Simulation summary

Formula & Case & Functional & Remark & Result \\
\hline
an isolated pair of neutral Rh and Tl atoms & lowest electronic state found, relative to the separate atoms & scalar-relativistic r2SCAN & not checked against measurements & interaction energy ΔE_int at 0.4 Å 8155.2 eV; interaction energy ΔE_int at 0.45 Å 5686.9 eV; interaction energy ΔE_int at 0.5 Å 4085.4 eV; interaction energy ΔE_int at 0.6 Å 2262.8 eV; interaction energy ΔE_int at 0.7 Å 1306.5 eV; interaction energy ΔE_int at 0.8 Å 769.4 eV \\
single gas-phase pair of neutral K and I atoms & pair energy minus the sum of the isolated-atom energies, lowest state found & scalar-relativistic Hartree-Fock & not checked against measurements & interaction energy ΔE_int at 2 Å 6.158 eV; interaction energy ΔE_int at 2.2 Å 1.919 eV; interaction energy ΔE_int at 2.4 Å -0.473 eV; interaction energy ΔE_int at 2.6 Å -1.748 eV \\
single gas-phase pair of neutral Ca and Hf atoms & pair energy minus the sum of the isolated-atom energies, lowest state found & scalar-relativistic r2SCAN & not checked against measurements; lacks spin-orbit coupling, which matters here & interaction energy ΔE_int at 1.6 Å 11.71 eV; interaction energy ΔE_int at 1.8 Å 5.126 eV; interaction energy ΔE_int at 2 Å 2.098 eV; interaction energy ΔE_int at 2.2 Å 0.732 eV; interaction energy ΔE_int at 2.4 Å 0.043 eV; interaction energy ΔE_int at 2.6 Å -0.399 eV \\
single gas-phase pair of neutral B and Pb atoms & pair energy minus the sum of the isolated-atom energies, lowest state found & scalar-relativistic LDA & not checked against measurements; lacks spin-orbit coupling, which matters here & interaction energy ΔE_int at 0.8 Å 139.6 eV; interaction energy ΔE_int at 0.9 Å 86.44 eV; interaction energy ΔE_int at 1 Å 54.54 eV; interaction energy ΔE_int at 1.1 Å 34.59 eV; interaction energy ΔE_int at 1.2 Å 21.66 eV; interaction energy ΔE_int at 1.3 Å 13.09 eV \\